Calculated properties

Task: estimate the r²SCAN on r²SCAN+rVV10 geometries result for a surface Si atom (bonded to 4 Ni and Si, and to N of the adsorbate; level with the adsorbate-free surface's top heavy atom) beside intact adsorbed pyridine on pristine NiSi(010) in the Pnma setting with b as the smallest lattice parameter (surface coverage 0.89 nm⁻²) (remark: the thin slab distorts; the surface is metastable, as it has a lower form).
Answer: ground-state QTAIM charge of Si 0.92 e and Bader charge of Si with the core hole (hole charge included) 0.20 e

Q: What does r²SCAN on r²SCAN+rVV10 geometries give for a surface Si atom (bonded to 3 Si, and to C of the adsorbate; 0.4 Å below the adsorbate-free surface's top heavy atom) beside intact adsorbed Pt(MeCp)Me3 on bare Si(100) p(2×2) surface with tilted dimers (surface coverage 0.85 nm⁻²) (remark: partly dissociated, with a bond stretched by over 18%; at best metastable, as a reacted form is lower)?
A: The ground-state QTAIM charge of Si is 0.49 e and the Bader charge of Si with the core hole (hole charge included) is -0.72 e.

Q: What does r²SCAN on r²SCAN+rVV10 geometries give for a surface Si atom (bonded to 3 Co, and to N of the adsorbate; level with the adsorbate-free surface's top heavy atom) beside intact adsorbed NMe3 on adsorbate-free CoSi2(111) cut to expose an intact Si-Co-Si sandwich layer (surface coverage 0.91 nm⁻²)?
A: The ground-state QTAIM charge of Si is 0.83 e and the Bader charge of Si with the core hole (hole charge included) is -0.02 e.

Q: What does r²SCAN on r²SCAN+rVV10 geometries give for a Si atom (in SiH2; bonded to 2 H, and to 3 O of the surface) of reacted SiH2Cl2 (split into SiH2 (on O) and 2 × Cl (on Al)) on bare α-Al2O3(0001) (coverage 0.73 per nm²) (remark: other products may be lower)?
A: The ground-state QTAIM charge of Si is 2.92 e, the Bader charge of Si with the core hole (hole charge included) is 2.47 e and the increase in the adsorbate's Bader electron population with the core hole (an overestimate of the charge transfer) is 0.50.

Q: What does DFT (r2SCAN) give for nitrogen incorporated on the oxygen sublattice paired with carbon incorporated on the oxygen sublattice in α-quartz SiO2 (q = +1)?
A: The Bader partial charge q on one silicon atom lying 1.9 Å from the defect center is 3.10 e, the Bader partial charge q on one silicon atom lying 2.0 Å from the defect center is 3.13 e, the Bader partial charge q on one silicon atom lying 2.6 Å from the defect center is 3.18 e, the Bader partial charge q on one oxygen atom lying 2.6 Å from the defect center is -1.60 e, the O Bader charge averaged over 3 atoms located 2.8 Å from the center of the defect is -1.60 e and the Bader partial charge q on one silicon atom lying 3.0 Å from the defect center is 3.18 e.

Task: estimate the DFT (r2SCAN) result for the oxygen interstitial paired with nitrogen incorporated on the carbon sublattice in 4H-SiC (4H polytype, charge +1, on the C site with 4 Si at 1.88 to 1.90 Å, atom: Si with 1 O at 1.59 Å, 2 C at 1.82 Å and 1 N at 1.88 Å, 1.6 Å from the defect).
Answer: Si Bader charge q (ground state) 2.88 e and Δq_Bader(Si) relative to the pristine bulk 0.15 e

Q: What does r²SCAN on r²SCAN+rVV10 geometries give for a surface Si atom (bonded to Si and 4 Ti, and to Ta of the adsorbate; 0.1 Å below the adsorbate-free surface's top heavy atom; one of 2 alike) beside intact adsorbed TaCl5 on bare, unpassivated (001) surface of the C54 polymorph of TiSi2 (surface coverage 0.64 nm⁻²) (remark: the thin slab distorts; the surface is metastable, as it has a lower form; at best metastable, as a reacted form is lower)?
A: The ground-state QTAIM charge of Si is -0.51 e and the Bader charge of Si with the core hole (hole charge included) is -1.09 e.

Q: What does r²SCAN on r²SCAN+rVV10 geometries give for a surface Si atom (bonded to 3 N, and to Cl of the adsorbate; 0.3 Å below the adsorbate-free surface's top heavy atom; one of 3 alike) beside reacted AlCl3 (split into Al (on N) and 3 × Cl (on Si)) on bare β-Si3N4(0001) (coverage 0.67 per nm²) (remark: the surface is metastable, as it has a lower form; other products may be lower)?
A: The ground-state QTAIM charge of Si is 3.02 e and the Bader charge of Si with the core hole (hole charge included) is 2.81 e.